Calculated properties

compound, space group, method, E_form [eV per atom]
Mo3N20, I4_1/amd, DFT-r2SCAN, 0.04